GGA-PBEsol run on Pt5In in P-62m, Zn substituting for Pt (Zn_Pt) (next to 2 In and 10 Pt), sublattice concentration 1/30 finished: density of states within about 0.4 eV of the Fermi level = 0.904 states/eV per atom
N12 run on CaAgCu4 in F-43m, Na substituting for Ca (Na_Ca), sublattice concentration 1/4 finished: density of states within about 0.4 eV of the Fermi level = 0.341 states/eV per atom
GGA-PBEsol run on Pt3Pd7 in C2/m finished: energy of formation = -0.02 eV/atom
HSE run on Sr2AuGe3 in Fmmm finished: density of states within about 0.4 eV of the Fermi level = 0.164 states/eV per atom
BEEF-vdW run on AcOH in R-3m, (10-10) surface, 4.8 Å film finished: calculated band gap = 1.17 eV
r²SCAN run on CoAlSi in F-43m, Ga substituting for Co (Ga_Co), sublattice concentration 1/8 finished: lattice constant a = 5.505 Å, mean distance from the doped site to its 8 nearest neighbours = 2.546 Å, change in volume per atom = 2.856 %
r2SCAN+D3(BJ) run on TaSnS2Se2 in P-3m1, neutral Ta vacancy, 24-atom cell finished: density of states within about 0.4 eV of the Fermi level = 0.256 states/eV per atom
PET-OMAD-S (machine-learned potential) run on La3Pt4Cd4 in Immm finished: volume = 22.6 Å³/atom
GGA-PBEsol run on Hf5GaSb3 in P6_3/mcm, Al substituting for Ga (Al_Ga), sublattice concentration 1/4 finished: density of states within about 0.4 eV of the Fermi level = 0.418 states/eV per atom
GGA-PBEsol run on Ca2Au3Zn6 in P31m, neutral Zn vacancy (V_Zn) (7-fold site), relative to the pure elements, supercell of 33 atoms finished: defect formation energy = 1.19 eV
GGA-PBEsol run on PtNi2Cu5 in I4/mmm, (100) facet, 5.4 Å thick film finished: net moment = 0.12 μB/atom
GGA-PBEsol run on LaYCo2 in Amm2, (010) surface, 4.0 Å film finished: work function = 2.85 eV
r²SCAN run on BaAlSnH in P3m1 finished: volume = 24.6 Å³/atom
GGA-PBEsol run on hexagonal VB2, Gd substituting for vanadium (Gd_V), sublattice concentration 1/8 finished: density of states within about 0.4 eV of the Fermi level = 0.406 states/eV per atom, spin polarisation near the Fermi level = -5.62 %, net spin moment of the cell = 6.556 μB, largest spin moment on one atom = 6.738 μB
HSE run on BaCaCdAsBi in Cmc2_1, (100) facet, 4.6 Å thick film finished: calculated smallest direct gap = 1.305 eV
r2SCAN+SOC run on Fr2PtH2 in I4/mmm, (100) facet, 8.8 Å thick film finished: ionization energy = 1.75 eV
AM05 run on ScHfIrCo in F-43m finished: calculated band gap = 0.00 eV
optB86b-vdW run on PdSeO3 in C2/m, sheet, number of layers: 1 finished: electron affinity = 4.73 eV
LAK run on KBiS2 in P-3m1, neutral Bi vacancy (V_Bi), 36 atoms/cell (remark: doubtful) finished: net spin moment of the cell = 2.931 μB
r2SCAN+SOC run on TlCuZrSe3 in Cmcm, neutral Zr self-interstitial (Zr_i), relative to the pure elements, supercell of 36 atoms (remark: doubtful: it includes the strain energy of another functional's geometry) finished: defect formation energy = 0.97 eV
GGA-PBEsol run on Ti2AgAl3 in R-3m, neutral Al vacancy (V_Al), 24 atoms/cell (remark: doubtful) finished: net spin moment of the cell = 5.751 μB, largest spin moment on one atom = 0.664 μB
GGA-PBEsol run on La5PSb4 in I4/mmm finished: lowest optical phonon at the zone centre (negative if imaginary) = 32.54 cm⁻¹
HSE run on Au3Ag7In2 in P3m1, Zn substituting for Ag (Zn_Ag) (site 1 of 7), sublattice concentration 1/28 (remark: doubtful: it includes the strain energy of another functional's geometry) finished: substitution energy = -0.11 eV
MACE-MPA-0 (machine-learned potential) run on Rb2Li2PbO4 in C2/m (remark: without LO-TO splitting) finished: top optical phonon = 535 cm-1